Computed values

compound, case, method, remark, N 1s core-level binding energy referenced to EF and calibrated against one experimental peak [eV], shift in the nitrogen 1s binding energy from its average in the interior of the electrode in the structure without the defect [eV]
TaN(001)/a-HfO2/TaN(001) MIM structure with 4.8 added oxygen atoms per nm², N atom (bonded to 2 Ta at 1.98 to 2.04 Å and 1 Hf at 2.08 Å; 1.2 Å from the defect's centre; 1.5 Å into the amorphous HfO2 from the electrode's outer plane) at an O vacancy (2.0 Å into the amorphous HfO2 from the electrode's outer plane) in a stack, r2SCAN ΔSCF, "atoms' shifts narrowly missed their lab check; one small model of the interface; the stack has a lower, rebuilt form; includes a wider rearrangement of the stack; atoms move off their sites; a lower structure may be missing", 396.18, -1.85